Calculations on the (010) surface of CaGeSe2 [Pm] with r²SCAN+rVV10 yield a surface energy of 0.61 J/m².

Calculations on the (112) surface plane of HfTaAs [Pnma, No. 62] with r²SCAN yield a surface energy of 1.94 J/m².

Calculations on the (110) surface plane of Sr₂Pb₃O₈ [C2/m, No. 12] with r²SCAN yield a surface energy of 0.87 J/m².

Calculations on the (001) surface of ScTe5 [P-1] with r²SCAN yield a surface energy of 0.16 J/m².

Calculations on the (210) surface plane of Zr₁₀NiSnSb₄ [I422, No. 97] (spin polarisation off) with r²SCAN yield a surface energy of 1.61 J/m².

With r²SCAN, we obtain for the (001) surface of Ba2ZnS3 [Pnma] a surface energy of 0.50 J/m².

With r²SCAN, we obtain for the (101̄1) surface plane of BaSiTeO₆ [P312, No. 149] (remark: may be polar) a surface energy of 0.91 J/m².

Calculations on the (111) surface plane of Cs₃SCl [Pnma, No. 62] with r²SCAN (remark: perhaps lowered by a distortion) yield a surface energy of 0.15 J/m².

With r²SCAN, we obtain for the (011) surface plane of SrLa₄Al₄TiO₁₅ [Pmma, No. 51] a surface energy of 1.51 J/m².

Calculations on the (111) surface of ZrZn [Pm-3m] with r²SCAN yield a surface energy of 1.94 J/m².

With r²SCAN, we obtain for the (112) surface plane of LiSrTl₄ [Cmcm, No. 63] a surface energy of 0.50 J/m².

Calculations on the (211) surface plane of rubidium pentafluoroaluminate [P4/mmm, No. 123] with r²SCAN+rVV10 yield a surface energy of 0.44 J/m².

Calculations on the (110) surface of BiMg2GaN4 [Pmn21] with r²SCAN yield a surface energy of 1.41 J/m².

With r²SCAN, we obtain for the (201̄) surface plane of monoclinic Cu₆Sn₅ a surface energy of 0.83 J/m².

With r²SCAN+rVV10, we obtain for the (100) surface plane of defect chalcopyrite mercury indium selenide a surface energy of 0.53 J/m².

With r²SCAN, we obtain for the (001) surface plane of BiMgO₃ [P2₁/c, No. 14] (remark: perhaps lowered by a distortion) a surface energy of 0.74 J/m².

With r²SCAN, we obtain for the (001) surface plane of Ca₃Ti₂O₇ [Cmcm, No. 63] a surface energy of 1.10 J/m².

Calculations on the (0001) surface of W5N6 [P63/mcm] with r²SCAN+rVV10 yield a surface energy of 2.93 J/m².

Calculations on the (001) surface plane of ordered Mg₀.₇₅Cd₀.₂₅Te [P4̄m2, No. 115] with r²SCAN+rVV10 (remark: may be polar) yield a surface energy of 1.36 J/m².

Calculations on the (001) surface of AgCd2AlTe4 [I-42m] with r²SCAN yield a surface energy of 0.34 J/m².

With r²SCAN, we obtain for the (101) surface plane of In₈Sn [I4/mmm, No. 139] a surface energy of 0.35 J/m².

Calculations on the (201̄) surface plane of In₂ZrSe₃ [P2₁/m, No. 11] with r²SCAN yield a surface energy of 0.10 J/m².

Calculations on the (101̄2) surface plane of CaCuSb [P6₃/mmc, No. 194] with r²SCAN yield a surface energy of 0.79 J/m².

With r²SCAN, we obtain for the (10-11) surface of YScB4 [P6/mmm] a surface energy of 2.41 J/m².